r2SCAN ΔSCF predicts that an O atom (neighbours Ga at 1.89 Å (which has 5 O), Zn at 1.91 Å (4 O), Ga at 1.92 Å (5 O); 3.2 Å from the defect) at interstitial H (charge -1; as H on metal; nearest metals Ga at 1.6 Å, Zn at 1.8 Å, Ga at 3.0 Å, Ga at 3.1 Å and Ga at 3.2 Å) in amorphous Ga-Zn-O with Ga:Zn = 2:1 (remark: not checked against measurements; a learned potential made the glass; usually not the lowest form at this charge; includes a lasting rearrangement of the glass; without the cell's charged background, about 0.2 eV higher per unit of positive charge) has an O 1s chemical shift in binding energy, referenced to the average of all O sites in the defect-free film of -0.64 eV. LAK ΔSCF on r2SCAN geometries gives an O atom (neighbours Ga at 1.83 Å (which has 5 O), Ga at 1.84 Å (4 O), Zn at 2.11 Å (5 O)) in amorphous Ga-Zn-O with Ga:Zn = 5:1 (defect-free, quenched sample 3) (remark: not checked against measurements; a learned potential made the glass) an O 1s chemical shift in binding energy, referenced to the average of all O sites in the defect-free film of -0.07 eV. r2SCAN ΔSCF predicts that an O atom (neighbours Zn at 1.94 Å (which has 4 O), Zn at 2.01 Å (4 O), Zn at 2.06 Å (4 O), In at 2.17 Å (6 O)) in amorphous phase of In-Ga-Zn-O with 1:3:2 cation stoichiometry (defect-free, quenched sample 8) (remark: not checked against measurements; a learned potential made the glass) has an O 1s chemical shift in binding energy, referenced to the average of all O sites in the defect-free film of -0.42 eV. LAK ΔSCF on r2SCAN geometries predicts that an O atom (of a hydroxyl; neighbours In at 2.09 Å (which has 5 O), In at 2.16 Å (6 O); H at 0.978 Å; 0.98 Å from the defect) at an O vacancy holding two H (charge +2; as one H on metal and a hydroxyl; the missing O was bonded to 2 In and 1 Zn; nearest metals Zn at 1.8 Å, In at 2.2 Å, In at 2.5 Å, In at 3.4 Å and In at 3.4 Å) in amorphous In-Zn oxide (In:Zn = 5:1) (remark: a learned potential made the glass; without the cell's charged background, about 0.2 eV higher per unit of positive charge) has an O 1s chemical shift in binding energy, referenced to the average of all O sites in the defect-free film of 1.89 eV. r2SCAN ΔSCF on r2SCAN+rVV10 geometries predicts that an O atom (bonded to H and C, and to La of the surface; donating an H bond to O) of intact adsorbed acetylacetone (enol) on hydroxylated hexagonal La2O3(0001), with 10.0 OH per nm² (coverage 0.83 per nm²) (remark: its lab check passed, but had no case like this; one of several forms of this termination; the surface is metastable, as it has a lower form; the substrate's O line converged slowly; at best metastable, as a reacted form is lower; a bond of the surface opens; a little less sure, as it converged slowly) has a ΔE$_B$(O 1s) relative to the substrate line of 3.55 eV and an O 1s final-state shift vs. the substrate line of 1.56 eV. r2SCAN ΔSCF on HSE06 geometries gives an O atom (bonded to 2 Si at 1.60 to 1.64 Å with an angle of 142°; 2.7 Å from the defect's centre; 1.7 Å into the Si from the interface) at interstitial O (charge 0; 0.1 Å into the Si from the interface) in a stack of SiO$_2$/Si(001) (biaxial strain: 1.5%, compressive) (remark: atoms' shifts narrowly missed their lab check; one small model of the interface) an O 1s BE shift vs. the same atom without the defect of 0.30 eV. r2SCAN ΔSCF predicts that an O atom (neighbours Zn at 1.89 Å (which has 4 O), Zn at 1.89 Å (4 O), Zn at 1.94 Å (4 O); 2.55 Å from the defect) at interstitial H (charge -1; as H on metal; nearest metals Zn at 1.6 Å, Zn at 1.7 Å, Zn at 2.4 Å, Zn at 2.4 Å and Zn at 3.0 Å) in amorphous Ga-Zn-O with Ga:Zn = 1:5 (remark: not checked against measurements; a learned potential made the glass; usually not the lowest form at this charge; without the cell's charged background, about 0.2 eV higher per unit of positive charge) has an O 1s chemical shift in binding energy, referenced to the average of all O sites in the defect-free film of -1.03 eV. PBEsol ΔSCF on HSE06 geometries gives an O atom (bonded to 2 Hf at 1.97 to 2.03 Å and 1 Zn at 2.16 Å; 5.2 Å from the defect's centre; 1.3 Å into the amorphous HfO2 from the interface) at an O vacancy with added 2 H (charge +2; 0.4 Å into the amorphous In3GaZn2O8 from the interface) in a stack of a-HfO$_2$-coated a-In$_3$GaZn$_2$O$_8$ (remark: atoms' shifts narrowly missed their lab check; one small model of the interface) an O 1s BE shift (reference: mean peak position inside the amorphous HfO$_2$, defect absent) of -0.28 eV, an initial-state contribution to the O 1s core-level shift relative to the mean line position inside defect-free amorphous HfO$_2$ of -0.17 eV and a final-state contribution to the O 1s core-level shift relative to the mean line inside defect-free amorphous HfO$_2$ of -0.11 eV.